Computed values

Within r2SCAN+U, Cr2O11Te4 (P21/c, monoclinic) is found to have a current spin polarization P (maximized over direction) of 0.0 %, a largest altermagnetic splitting between spin-up and spin-down bands of 0.00 eV, an average AM spin splitting of 0.000 eV and a stabilization energy of the best altermagnetic state over the best non-altermagnetic state of -1.5 meV per magnetic atom.
disodium hexafluorozirconate (P42/mnm, tetragonal) was studied in DFT (PBE), where its computed direct gap E_g^dir equals 6.84 eV.